{"compound": "Ba₂AuBi", "space_group": "Fm3̄m, no. 225", "method": "PBEsol", "lowest optical phonon at the zone centre (negative if imaginary) [cm⁻¹]": 33.28}
{"compound": "Bi₂TeO₆", "space_group": "Ccce, no. 68", "system": "at the lattice parameters of Bi₂SeO₆", "method": "r2SCAN", "lowest optical phonon at the zone centre (negative if imaginary) [cm⁻¹]": -58.67, "mean electronic relative permittivity": 5.503, "long-wavelength refractive index (mean over directions)": 2.346}
{"compound": "NbW₄", "space_group": "I4/m, no. 87", "method": "HSE06", "lowest optical phonon at the zone centre (negative if imaginary) [cm⁻¹]": 147.5}
{"compound": "L12 FeCu₃", "method": "SevenNet-0 (machine-learned potential)", "remark": "not the ground state", "lowest optical phonon at the zone centre (negative if imaginary) [cm⁻¹]": 117.5}
{"compound": "YAuF₆", "space_group": "R3̄, no. 148", "method": "PBEsol", "lowest optical phonon at the zone centre (negative if imaginary) [cm⁻¹]": -102.6}
{"compound": "Br₂ICl", "space_group": "C2/m, no. 12", "system": "+3% equibiaxial strain in (001)", "method": "HSE06+D3", "remark": "doubtful: two programs disagree under rVV10", "lowest optical phonon at the zone centre (negative if imaginary) [cm⁻¹]": -87.00}
{"compound": "NbW₄Mo", "space_group": "C2/m, no. 12", "system": "pressure: 2 GPa", "method": "r2SCAN", "lowest optical phonon at the zone centre (negative if imaginary) [cm⁻¹]": 150.4}
{"compound": "CaCo2SiGe", "space_group": "I4mm", "method": "HSE06", "lowest optical phonon at the zone centre (negative if imaginary) [cm⁻¹]": 200.2}
{"compound": "B2 FeSi", "system": "+1% equibiaxial strain in (110)", "method": "PBEsol", "lowest optical phonon at the zone centre (negative if imaginary) [cm⁻¹]": 294.4}
{"compound": "Hg3Zn2STe4", "space_group": "Cm", "method": "r2SCAN", "lowest optical phonon at the zone centre (negative if imaginary) [cm⁻¹]": 16.48}
{"compound": "VW", "space_group": "Fd3̄m, no. 227", "method": "PBEsol", "lowest optical phonon at the zone centre (negative if imaginary) [cm⁻¹]": 192.4}
{"compound": "MgLa₂Y", "space_group": "P4mm, no. 99", "system": "-1.6% equibiaxial strain in (001)", "method": "PBEsol", "lowest optical phonon at the zone centre (negative if imaginary) [cm⁻¹]": 67.24}
{"compound": "InS", "space_group": "Pnnm", "method": "PBEsol", "lowest optical phonon at the zone centre (negative if imaginary) [cm⁻¹]": 40.77, "mean electronic relative permittivity": 10.51, "long-wavelength refractive index (mean over directions)": 3.242}
{"compound": "Ta₂Pd", "space_group": "P4/nmm, no. 129", "system": "pressure: 2 GPa", "method": "HSE12s", "lowest optical phonon at the zone centre (negative if imaginary) [cm⁻¹]": 83.68}
{"compound": "ZrPtS₂Se₂", "space_group": "P3̄m1, no. 164", "method": "HSE06+D3(BJ)", "lowest optical phonon at the zone centre (negative if imaginary) [cm⁻¹]": 37.55}
{"compound": "Heusler YPd₂Sn", "system": "pressure: 2.5 GPa", "method": "SOGGA", "lowest optical phonon at the zone centre (negative if imaginary) [cm⁻¹]": 76.56}
{"compound": "BaIn2", "space_group": "Imma", "method": "r2SCAN", "lowest optical phonon at the zone centre (negative if imaginary) [cm⁻¹]": 61.82}
{"compound": "Ag₂ThBr₆", "space_group": "P3̄1m, no. 162", "method": "MACE-MPA-0+D3(BJ) (machine-learned potential)", "lowest optical phonon at the zone centre (negative if imaginary) [cm⁻¹]": 17.53}
{"compound": "Li₃VSe₄", "space_group": "P4̄3m, no. 215", "method": "PBEsol", "lowest optical phonon at the zone centre (negative if imaginary) [cm⁻¹]": 38.98, "mean electronic relative permittivity": 3.709, "mean lattice thermal conductivity at 300 K [W/(m K)]": 0.717, "mean lattice thermal conductivity at 300 K with a single isotope of each element [W/(m K)]": 0.719, "long-wavelength refractive index (mean over directions)": 1.926, "birefringence (extraordinary less ordinary index)": 0.000}
{"compound": "SnGe5C2", "space_group": "R3m", "system": "+0.75% biaxial strain in the (0001) plane", "method": "PBEsol", "lowest optical phonon at the zone centre (negative if imaginary) [cm⁻¹]": 48.36}
{"compound": "NaGdSe2", "space_group": "R-3m", "system": "-2.4% biaxial strain in the (0001) plane, other dimensions held", "method": "HSE06", "lowest optical phonon at the zone centre (negative if imaginary) [cm⁻¹]": 114.2}
{"compound": "ordered CdS₀.₂₅Se₀.₇₅", "space_group": "Pmmm, no. 47", "method": "PBEsol", "lowest optical phonon at the zone centre (negative if imaginary) [cm⁻¹]": -41.47}
{"compound": "La₂IrNi", "space_group": "R3m, no. 160", "method": "rVV10", "lowest optical phonon at the zone centre (negative if imaginary) [cm⁻¹]": 58.25}
{"compound": "NaFeO6I", "space_group": "P312", "method": "LDA+U", "remark": "doubtful: it relaxed to a cell whose proportions differ from the given one's by over 8%", "lowest optical phonon at the zone centre (negative if imaginary) [cm⁻¹]": -472.6}
{"compound": "Ti₃Cu", "space_group": "Fm3̄m, no. 225", "method": "HSE12s", "lowest optical phonon at the zone centre (negative if imaginary) [cm⁻¹]": 137.6}
{"compound": "CSi₉", "space_group": "I4̄, no. 82", "method": "PBEsol", "lowest optical phonon at the zone centre (negative if imaginary) [cm⁻¹]": 179.5}
{"compound": "V5Pb", "space_group": "Cmmm", "method": "PET-OMat-S (machine-learned potential)", "lowest optical phonon at the zone centre (negative if imaginary) [cm⁻¹]": 89.91}
{"compound": "SrSiAs₂", "space_group": "I4̄2d, no. 122", "method": "PET-MAD-S 1.6+D3(BJ) (machine-learned potential)", "lowest optical phonon at the zone centre (negative if imaginary) [cm⁻¹]": 64.75}
{"compound": "InGaP2", "space_group": "P3m1", "method": "PBEsol", "lowest optical phonon at the zone centre (negative if imaginary) [cm⁻¹]": 60.57, "mean lattice thermal conductivity at 300 K [W/(m K)]": 40.86, "lattice thermal conductivity across the c axis at 300 K [W/(m K)]": 42.49, "lattice thermal conductivity along the c axis at 300 K [W/(m K)]": 37.60, "mean lattice thermal conductivity at 300 K with a single isotope of each element [W/(m K)]": 41.99}
{"compound": "Sr₃AsBr₃", "space_group": "Pm3̄m, no. 221", "method": "HISS", "lowest optical phonon at the zone centre (negative if imaginary) [cm⁻¹]": 34.79}
{"compound": "ZrF₄", "space_group": "Fddd, no. 70", "system": "at the lattice parameters of PtF₄", "method": "r2SCAN", "lowest optical phonon at the zone centre (negative if imaginary) [cm⁻¹]": 95.79, "mean electronic relative permittivity": 2.623, "long-wavelength refractive index (mean over directions)": 1.620, "measured": "unstrained ZrF4 (phase not stated): refractive index = 1.59 (monoclinic)"}
{"compound": "Ba4PtP", "space_group": "P2/m", "system": "+0.5% biaxial strain in the (010) plane", "method": "HSE06", "lowest optical phonon at the zone centre (negative if imaginary) [cm⁻¹]": 46.41}